Computed values

crystal, case, theory, remark, intrinsic coercive field from the path's steepest slope (forward) [MV/cm], intrinsic coercive field from the path's steepest slope (backward) [MV/cm]
wurtzite Al₀.₆₇Sc₀.₃₃N alloyed with Y at 16.7% of the cation sites, "stress-free, one quasi-random Al24Sc16Y8N48 cell, uniform polarization reversal through the layered hexagonal structure", DFT (LDA), the same calculation in r2SCAN+rVV10 missed its lab check; real films switch at far lower fields, 7.5, 8.0